Tl3Bi2I9 in #14 | r2SCAN+rVV10 | volume per atom 41 A^3/atom
LaCo2Ni3 in #51 | r2SCAN | magnitude of the Co quadrupole coupling constant 50.0 MHz | highest Co NQR frequency 10.4 MHz
Y2InAs in #166 | r2SCAN+rVV10 | lightness (L*) 71 | colour parameter a* 0.00 | CIE 1976 b* coordinate 2 | CIE 1976 a,b chroma 2
Hf5Bi4 in #87 | r2SCAN+rVV10 | net spin moment μS from a spin-orbit calculation 1.85 μB per formula unit